Calculated properties

Crystal	Case	Theory	Remark	Result
amorphous HfO2 with 6.7 OH per nm²	Se atom (bonded to 2 H, and to Hf of the surface) of intact adsorbed H2Se, coverage 0.84 per nm²	HSE06 ΔSCF on r2SCAN+rVV10 geometries	its lab check passed, but had no case like this; one small patch, and a learned potential made the glass; its calibration, in a metal, may not carry over	BE(Se 3d5/2) relative to E$_{vac}$ of the surface prior to adsorption (single-line experimental calibration) 61.08 eV
fourth transition state in the aqueous cleavage of the Si-O bond of SiF3-OSi(OH)F2 (a cluster model of SiO2) by water (helped by H3PO4)	3 further explicit waters, etchant at 1 mol/L, associative path; at this point: Si-O breaks	B3LYP-D4/C-PCM	-	internuclear distance of the scissile Si–O bond to the leaving group 2.178 Å; imaginary frequency magnitude 124 cm-1
clean Rh(111) surface	band of the antisymmetric Mo-O stretch of O bonded to Mo and Rh (one mode per cell) at the reacting site before the step MoO2Cl* → MoO2* + Cl* (earlier: MoO2Cl2 dissociates at its bond to Cl), lateral cell size 1.0 nm²	r2SCAN+rVV10	not checked against measurements	infrared intensity per cell for polarization perpendicular to the surface 0.0 km/mol
gaseous MnCp(CO)2(PH3)	name: dicarbonyl(cyclopentadienyl)(phosphine)manganese	G0W0@ωB97X-D3(BJ)//ωB97X-D3(BJ)	not checked against measurements	electron binding energy of occupied level 1, numbered downward from the highest with degenerate levels taken together 7.2 eV; electron binding energy of occupied level 2, numbered downward from the highest with degenerate levels taken together 7.4 eV; electron binding energy of occupied level 3, numbered downward from the highest with degenerate levels taken together 7.7 eV; electron binding energy of occupied level 4, numbered downward from the highest with degenerate levels taken together 9.5 eV; electron binding energy of occupied level 5, numbered downward from the highest with degenerate levels taken together 11.2 eV; electron binding energy of occupied level 6, numbered downward from the highest with degenerate levels taken together 12.8 eV